Calculated properties

We ran LAK on oxygen incorporated on the nitrogen sublattice (site 2 of 4) in monoclinic ordered Ge1.5Si1.5N4 (C2) (1 in 16) and found that its net magnetic moment of the simulation cell (spin only) is 1 μ_B and its largest on-site spin moment is 0.376 μ_B.
We ran PW91 on tetragonal CaIn2Si2 (P4mm) and found that its mean density of states in a window of roughly ±0.4 eV centred on EF is 0.186 states/eV per atom.
When platinum incorporated on the nickel sublattice in cubic Mo6RuNi (Pm-3) (1 in 4) is calculated with GGA-PBEsol, the a-axis lattice constant is 4.896 Å, the average distance from the impurity site to the 12 nearest atoms is 2.790 Å and the ΔV/V (per-atom volumes) is 0.892 %.
When tetragonal SrSnN2 (100) (P4/nmm) (8.0 Å film) is calculated with GGA-PBE, the surface energy γ is 0.8 J/m^2.